{"formula": "As3N5", "sg": "C2/c, No. 15", "case": "lattice fixed to that of P3N5", "xc": "HSE06", "calculated Eg (direct) [eV]": 4.320}
{"formula": "C18H16Se2", "sg": "P21/c, No. 14", "xc": "r2SCAN", "calculated Eg (direct) [eV]": 2.735}
{"formula": "CoRh3Bi4S4", "sg": "R3, No. 146", "xc": "LDA", "calculated Eg (direct) [eV]": 0.732}
{"formula": "Ag6SnSO8", "sg": "I41/amd", "case": "+2% biaxial strain in the (110) plane", "xc": "HSE06", "calculated Eg (direct) [eV]": 0.587}
{"formula": "Bi3GaS3Te3", "sg": "Pm", "case": "on the lattice of Bi3SbS3Te3", "xc": "HSE06", "calculated Eg (direct) [eV]": 1.230}
{"formula": "CN", "sg": "Pnnm, No. 58", "xc": "LDA", "calculated Eg (direct) [eV]": 4.642}
{"formula": "chalcopyrite zinc germanium arsenide", "case": "at a pressure of 2 GPa", "xc": "LDA", "calculated Eg (direct) [eV]": 0.385, "measured": "ZnGeAs2 (chalcopyrite, I-42d) at ambient pressure: band gap = 1.16 eV"}
{"formula": "Mg2HgCdSe4", "sg": "P3m1, No. 156", "xc": "PBEsol+D3", "calculated Eg (direct) [eV]": 0.805}
{"formula": "Li2SnTe3", "sg": "Imm2, No. 44", "xc": "HSE06", "calculated Eg (direct) [eV]": 1.283}
{"formula": "Cu2CdSnSeS3", "sg": "P1, No. 1", "xc": "HLE16", "calculated Eg (direct) [eV]": 0.803}
{"formula": "In2Al4Sb3As3", "sg": "P3m1, No. 156", "xc": "HSE06", "calculated Eg (direct) [eV]": 0.330}
{"formula": "MgCdTe2", "sg": "Amm2, No. 38", "xc": "WC", "calculated Eg (direct) [eV]": 1.263}
{"formula": "CsNa2AsSe4", "sg": "I-42m, No. 121", "xc": "DD-PBE0", "calculated Eg (direct) [eV]": 2.688}
{"formula": "Al2InAs3", "sg": "Cmc21, No. 36", "case": "+0.75% strain applied along the [001] axis", "xc": "sX-LDA", "calculated Eg (direct) [eV]": 1.554}
{"formula": "KInO2", "sg": "R-3m, No. 166", "xc": "HSE06", "calculated Eg (direct) [eV]": 3.890}
{"formula": "ZrS2O6", "sg": "P-3m1, No. 164", "xc": "evGW@r2SCAN", "calculated Eg (direct) [eV]": 7.133}
{"formula": "HfSn4Se10", "sg": "P-3m1, No. 164", "case": "(0001) plane strained biaxially by +1%", "xc": "HSE06@PBE", "calculated Eg (direct) [eV]": 1.613}
{"formula": "LiNbWO6", "sg": "P-421m", "xc": "GW (G0W0@r2SCAN)", "calculated Eg (direct) [eV]": 3.975, "median energy of optical excitations [eV]": 7.520}
{"formula": "ZrTiSe4", "sg": "P2/m", "xc": "r2SCAN+D3(BJ)", "remark": "doubtful: the gap is so narrow that the bands may be crossed or inverted", "calculated Eg (direct) [eV]": 0.246}
{"formula": "ScN", "sg": "P-6m2", "xc": "r2SCAN+SOC", "calculated Eg (direct) [eV]": 0.193, "measured": "ScN (rock-salt, Fm-3m): smallest direct gap = 2.1 eV"}
{"formula": "C6Br4O6Ru2", "sg": "C2/m, No. 12", "case": "at a pressure of 2 GPa", "xc": "GW (G0W0@HSE06)", "calculated Eg (direct) [eV]": 4.964}
{"formula": "LiCaLuF6", "sg": "P3", "xc": "r2SCAN", "calculated Eg (direct) [eV]": 8.689}
{"formula": "bromoform (CHBr3)", "sg": "P63, No. 173", "case": "at a pressure of 4.5 GPa", "xc": "LDA", "calculated Eg (direct) [eV]": 3.211}
{"formula": "InAl7As7P", "sg": "Cm", "case": "-1.5% biaxial strain in the (100) plane", "xc": "HSE06", "calculated Eg (direct) [eV]": 1.981}